Computed values

With PET-OMAD-S (machine-learned potential), we obtain for Ta6Mo in R-3 a formation energy of 0.0 eV/atom.
Calculations on the (100) surface of tetragonal IrLaPtSi$_{2}$ in P4/nmm (4.2 Å thick layer) with vdW-DF-cx yield a work function of 3.8 eV.
With r2SCAN, we obtain for triclinic Cu$_{4}$Mo$_{3}$O$_{14}$W in P1 a hole mass (harmonic mean over directions) of 2.020 m_e and an energy of mixing from Cu2Mo2O7 and Cu2W2O7 in the P-1 structure of -2.502 meV/atom.
Calculations on neutral oxygen at an interstitial site in orthorhombic As$_{2}$B$_{5}$PSb$_{2}$ in Imm2 (50-site supercell, all Δμ = 0 relative to the elemental phases) with LDA (remark: doubtful: it includes the strain energy of another functional's geometry) yield a formation energy of -2.3 eV.
Calculations on a neutral Co vacancy (site 2 of 3) in Co6NiSi7 in C2/m (28-atom cell) with r2SCAN yield a density of states within about 0.4 eV of the Fermi level of 0.370 states/eV per atom, a spin polarisation near the Fermi level of -20.17 %, a net spin moment of the cell of 5.781 μB and a largest spin moment on one atom of 0.989 μB.
With WC, we obtain for a neutral Rh-on-Mo antisite in WMoRh2 in Pmm2 (32-atom cell, from the pure elements) (remark: doubtful: it includes the strain energy of another functional's geometry) a formation energy of -0.3 eV.
With PBEsol, we obtain for a neutral La-site vacancy in rubidium lanthanum sulfide (RbLaS2) in R-3m, No. 166 (28 atoms per supercell) a net spin moment of the cell of 3 μB and a largest spin moment on one atom of 0.196 μB.
With HSE06+D3(BJ), we obtain for a two-dimensional crystal of monoclinic HfSe$_{8}$TaTi$_{2}$ in C2/m (layer number N = 1) a density of states within about 0.2 eV of the Fermi level of 0.200 states/eV per atom.
Calculations on a neutral sodium-on-lithium antisite defect in trigonal Be$_{2}$LiNaP$_{2}$ in P-3m1 (54-site supercell, all Δμ = 0 relative to the elemental phases) with SCAN (remark: doubtful: it includes the strain energy of another functional's geometry) yield a formation energy of 0.4 eV.
Calculations on a neutral Cu vacancy in Mg2IrCu3 in R-3m (24-atom cell, from the pure elements) with PBEsol yield a formation energy of 1.3 eV.
Calculations on orthorhombic I$_{5}$InTl$_{4}$ in Immm with PBEsol yield a formation energy of -0.7 eV/atom.
With r2SCAN, we obtain for the (100) surface of tetragonal Ag$_{2}$CaS$_{4}$Sn in I-42m (6.1 Å thick layer) an electron affinity of 3.6 eV.
With r2SCAN, we obtain for the (110) surface of cubic AlCo$_{2}$Mn in Fm-3m (6.0 Å thick layer) (remark: doubtful) a surface energy of 2.4 J/m2.
Calculations on lead replacing copper (site 2 of 2) in famatinite Cu$_{3}$S$_{4}$Sb (sublattice concentration 1/12) with HSE06 (remark: doubtful: a missing or small moment may come from starting with too little spin, or none) yield a density of states within about 0.4 eV of the Fermi level of 0.183 states/eV per atom.
With PBEsol+DMFT, we obtain for Pd5Cu2Sb in I4/mmm a largest lasting moment of a d shell in the paramagnet of 0.021 μB, a largest instantaneous moment of a d shell of 0.664 μB and a mass enhancement of the quasiparticles of 1.028.
With PBEsol, we obtain for lead replacing barium (6-fold site) in monoclinic Ba$_{3}$MoO$_{6}$ in C2/m (sublattice concentration 1/12) a theoretical widest gap near the Fermi level of 1.413 eV and a theoretical gap between filled and empty levels of 1.413 eV.